Task: estimate the r2SCAN result for K3Sc(BO3)2 (P-3m1).
Answer: field gradient Vzz (Sc) 0.86 ×10²¹ V/m², field gradient's asymmetry (Sc) 0.00, quadrupole coupling size (Sc) 4.58 MHz, highest NQR line (Sc) 0.981 MHz, field gradient Vzz (B) 2.68 ×10²¹ V/m² and field gradient's asymmetry (B) 0.00

Task: estimate the r2SCAN result for SrCa6Rh (C2/c, no. 15).
Answer: field gradient Vzz (Sr) -0.64 ×10²¹ V/m², field gradient's asymmetry (Sr) 0.94, quadrupole coupling size (Sr) 4.75 MHz, highest NQR line (Sr) 0.732 MHz, field gradient Vzz (Rh) 0.94 ×10²¹ V/m² and field gradient's asymmetry (Rh) 0.82